* clean TiSi2(001) with the C54 structure, reaction C4H12NSi* + H2O → C4H13NSi + OH* at a full inhibitor layer of bis(dimethylamino)dimethylsilane (bound by SiMe2(NMe2)2 → SiC4H12N* + C2H6N*; 1.3 per nm²), A = 1.57 nm² per cell: r²SCAN+rVV10 (remark: this method missed its lab check on layers' densities and losses; the slab has a lower form) transition-state energy relative to the adsorbed state 0.65 eV, apparent activation energy relative to the separated reactants -0.14 eV, reaction energy with the products still adsorbed, referenced to the separated reactants -1.24 eV, reaction energy from the separated reactants to the separated products 0.00 eV, desorption energy of the gaseous by-product 1.23 eV
* β-Si3N4(0001) (surface coverage per nm²: 6.0 Cl, 6.0 NH), reaction Cl* + Hf(NMe2)4 → NMe2* + HfCl(NMe2)3 (Hf(NMe2)4 = tetrakis(dimethylamido)hafnium), A = 1.50 nm² per cell: optB88-vdW//r²SCAN+rVV10 (remark: r2SCAN+rVV10 missed its lab check on barriers) transition-state energy relative to the adsorbed state 2.03 eV, apparent activation energy relative to the separated reactants 1.24 eV
* a-HfO2 slab with 6.7 surface OH per nm², reaction Ge2H6 → Ge2H5* + H* (with the H going to the surface's O), A = 1.19 nm² per cell: rev-vdW-DF2//r²SCAN+rVV10 (remark: r2SCAN+rVV10 missed its lab check on barriers; one patch of a glass that a learned potential made; other bonds change too) transition-state energy relative to the adsorbed state 0.64 eV, apparent activation energy relative to the separated reactants 0.14 eV
* methylated amorphous SiO2 (a model of SiOCH), with 2.8 Si-CH3 and 1.4 OH per nm², carrying the product of O-H* + Mo(NMe2)4 → O-Mo(NMe2)3* + HNMe2, reaction Mo(NMe2)3* + H2 → MoH(NMe2)2* + HNMe2, 1.45 nm² cell: r²SCAN+rVV10 (remark: not checked against measurements; a bond of the adsorbed molecule is much longer than in the gas; one patch of a glass that a learned potential made; the reference surface isn't in its lowest form; the reference surface relaxed to a lower form; the slab may have a lower form) transition-state energy relative to the adsorbed state 1.17 eV
* bare Co(0001) surface, reaction Ru(cymene)(chd) → Ru(cymene)* + chd* (Ru(cymene)(chd) = (1,3-cyclohexadiene)(p-cymene)ruthenium), A = 1.47 nm² per cell: RPBE//r²SCAN+rVV10 (remark: r2SCAN+rVV10 missed its lab check on barriers; a lower, reacted state exists) transition-state energy relative to the adsorbed state 1.06 eV
* bare Pt(111) surface, reaction Ru(EtCp)(dmpd) → C14H19Ru* + H* (by C-H scission; Ru(EtCp)(dmpd) = (2,4-dimethylpentadienyl)(ethylcyclopentadienyl)ruthenium), A = 1.07 nm² per cell: optB88-vdW//r²SCAN+rVV10 (remark: r2SCAN+rVV10 missed its lab check on barriers; a higher saddle may lie on the way; crowded by its periodic images; its electronic state is in doubt; the adsorbed molecule has a nearly broken bond) transition-state energy relative to the adsorbed state 0.90 eV
* amorphous RuO2 film on Ru(0001) bearing 3.8 OH/nm² (model of the native oxide on Ru), reaction O-H* + MoO2Br2 → O-MoOBr2(OH)*, A = 1.57 nm² per cell: rev-vdW-DF2//r²SCAN+rVV10 (remark: r2SCAN+rVV10 missed its lab check on barriers; a structure isn't fully relaxed; includes a change of the surface's moments; its electronic state is in doubt; one patch of a glass that a learned potential made; other bonds change too; the adsorbed molecule has a nearly broken bond) transition-state energy relative to the adsorbed state 0.90 eV
* Si(100)-(2×1):NH2,H (one pair per dimer, NH2 confined to one side of the dimer row), reaction Si-H* + MoO2Cl2 → Si-(MoO2Cl2·H)*, A = 1.18 nm² per cell: rev-vdW-DF2//r²SCAN+rVV10 (remark: r2SCAN+rVV10 missed its lab check on barriers; an approximate top, which may be no true saddle) transition-state energy relative to the adsorbed state 0.91 eV, apparent activation energy relative to the separated reactants -0.17 eV
* W(110), with half a layer of O in threefold hollows (2×1), reaction Ru(tmm)(CO)3 → Ru(CO)3* + tmm* (Ru(tmm)(CO)3 = tricarbonyl(trimethylenemethane)ruthenium), 1.13 nm² cell: rev-vdW-DF2//r²SCAN+rVV10 (remark: r2SCAN+rVV10 missed its lab check on barriers; a bond of the adsorbed molecule is much longer than in the gas; a lower, reacted state exists; a structure isn't fully relaxed; the saddle covers only part of the step; the saddle may be that of another motion) transition-state energy relative to the adsorbed state 0.99 eV
* bare TiN(100), reaction MoO2Cl2 → MoO2Cl2* (between the inhibitors) at a full inhibitor layer of 2,2,6,6-tetramethyl-3,5-heptanedione (enol) (bound by Hthd → C11H19O2* + ½ H2; 1.7 per nm²), 1.78 nm² cell: r²SCAN+rVV10 (remark: not checked against measurements; its electronic state is in doubt; the adsorbed precursor is ionized, so this holds only at about one per cell; the top may be a constrained point on the way into the layer) transition-state energy relative to the adsorbed state 0.21 eV
* GaN(0001), with OH on three in four of the top Ga atoms and H2O on the rest, reaction O-H* + MoO2Cl2 → O-MoO2Cl* + HCl, 1.05 nm² cell: optB88-vdW//r²SCAN+rVV10 (remark: r2SCAN+rVV10 missed its lab check on barriers; a lower path may exist; includes a rearrangement of the surface; other bonds change too; the polar slab has an unscreened field; the slab has a lower form) transition-state energy relative to the adsorbed state 1.06 eV
* H/Si0.5Ge0.5(100)-(2×1) (two H per dimer, one on each atom), reaction MoOCl4 → MoCl4* + O*, A = 1.22 nm² per cell: HSE06-D3(BJ)//r²SCAN+rVV10 (remark: r2SCAN+rVV10 missed its lab check on barriers; a higher saddle may lie on the way; an electron probably moves on adsorption; its electronic state is in doubt; one random arrangement of the alloy; other bonds change too) transition-state energy relative to the adsorbed state 0.82 eV